Computed values

Task: estimate the PBEsol + Boltzmann transport with a constant mean free path result for InPPd$_5$ (P4/mmm, no. 123) (r2SCAN structure) (remark: not checked against measurements).
Answer: transverse ordinary magnetoresistance Δρ/ρ$_0$ (three-axis mean, B × mean free path = 100 T·nm) 1.0 %, transverse ordinary magnetoresistance Δρ/ρ$_0$ (three-axis mean, B × mean free path = 1000 T·nm) 41 %, ordinary (orbital) longitudinal magnetoresistance averaged over three axes at a field–mean-free-path product of 100 T nm 0.22 % and ordinary (orbital) longitudinal magnetoresistance averaged over three axes at a field–mean-free-path product of 1000 T nm 9.4 %

Task: estimate the PBEsol + Boltzmann transport with a constant mean free path result for MAX-phase InNZr$_2$ (r2SCAN structure) (remark: not checked against measurements).
Answer: transverse ordinary magnetoresistance Δρ/ρ$_0$ (three-axis mean, B × mean free path = 100 T·nm) 1.9 %, transverse ordinary magnetoresistance Δρ/ρ$_0$ (three-axis mean, B × mean free path = 1000 T·nm) 47 %, ordinary (orbital) longitudinal magnetoresistance averaged over three axes at a field–mean-free-path product of 100 T nm 0.66 % and ordinary (orbital) longitudinal magnetoresistance averaged over three axes at a field–mean-free-path product of 1000 T nm 12 %